## gas-phase reaction PMe3 + H2O → PMe2(OH) + CH4
ωB97M-V//PBE0-D3(BJ) results
remark: not checked against measurements; the barrier from the reactants' complex may be much higher
one-step activation enthalpy at 298 K relative to the separated reactants: 293.3 kJ mol⁻¹
apparent Gibbs free energy barrier of the single step at 298 K and 1 bar, relative to infinitely separated reactants: 334 kJ mol⁻¹
apparent Gibbs free energy barrier of the single step at 500 K and 1 bar, relative to infinitely separated reactants: 362 kJ mol⁻¹
apparent Gibbs free energy barrier of the single step at 700 K and 1 bar, relative to infinitely separated reactants: 389 kJ mol⁻¹

## gas-phase reaction InH2(SMe) → InH + MeSH
ωB97M-V//PBE0-D3(BJ) in PySCF results
remark: not checked against measurements
ΔH‡ (298 K), one step: 194.9 kJ mol⁻¹

## the gas-phase reaction Al(CH3)3 + cyclo[OSiH2OSiH2] → Al(OSiH2OSiH2CH3)(CH3)2, second reactant: a molecular model of a siloxane ring of two Si; surface modeled: silica
ωB97M-V//ωB97X-D3(BJ) results
remark: not checked against measurements
enthalpy of activation at 298 K (singlet pathway, from separated reactants): -57.0 kJ mol⁻¹

## gas-phase reaction Si(nBu)F3 → SiHF3 + C4H8, C4H8: 1-butene
PBE0-D3(BJ) results
remark: not checked against measurements
ΔH‡ (298 K), one step: 318.7 kJ mol⁻¹
S_TS − S_reactants at 298 K and 1 bar, single step: -5 J/(mol K)

## gas-phase abstraction Ru(C2H5)Cp(CO)2 + NH2 → Ru(CH3CH)Cp(CO)2 + NH3
ωB97M-V//ωB97X-D3(BJ) results
remark: this method missed its lab check on activation energies
activation enthalpy at 298 K relative to the separated reactants on the doublet surface: 8.3 kJ mol⁻¹

## gas-phase reaction SiH3N(C(CH3)(NCH(CH3)2))(CH(CH3)2) → CH3CH(CH3)NC(CH3)NC(CH3)CH3 + SiH4
PBE0-D3(BJ) results
remark: the same calculation in ωB97M-V missed its lab check on main-group barriers
enthalpy of activation at 298 K for a single step: 217.9 kJ mol⁻¹
transition-state entropy relative to reactants at 298 K and 1 bar, one step: -9 J/(mol K)

## gas-phase reaction InH2(iPr) → InH + C3H8
PBE0-D3(BJ)//ωB97M-V results
remark: not checked against measurements; a structure keeps a stray imaginary mode; a lower saddle may have been missed
ΔH‡ (298 K), one step: 212.4 kJ mol⁻¹

## homogeneous gas reaction in which Rh(CH2CHCH2)3 and SiH2Cl2 swap ligands to yield RhH(CH2CHCH2)2 and SiHCl2CH2CHCH2
PW6B95-D3(BJ)//ωB97X-D3(BJ) results
remark: not checked against measurements; part of the path wasn't followed, so the barrier may be higher
enthalpy of activation at 298 K (singlet pathway, from separated reactants): 70.2 kJ mol⁻¹